| formula | space group | case | method | result |
|---|---|---|---|---|
| Co₄Ni(110) | I4/m | 7.7 Å thin film | r2SCAN | E_vac − EF 4.33 eV |
| nickel cobalt sulfide | I4₁/amd | - | PBEsol | DOS near EF (about ±0.4 eV) 0.531 states/eV per atom |